{"formula": "KNbCl6", "sg": "I-4m2", "xc": "PBE+D3(BJ)", "formation energy [eV atom⁻¹]": -1.57}
{"formula": "TiVGeSi3", "sg": "C2", "xc": "DFT (PBE)", "formation energy [eV atom⁻¹]": -0.42}
{"formula": "LiCdF3", "sg": "Pm-3m, no. 221", "xc": "SevenNet-0 (machine-learned potential)", "formation energy [eV atom⁻¹]": -2.11}
{"formula": "thortveitite-type magnesium pyroarsenate", "xc": "DFT-LDA", "remark": "doubtful: it includes the strain energy of another functional's geometry", "formation energy [eV atom⁻¹]": -1.95}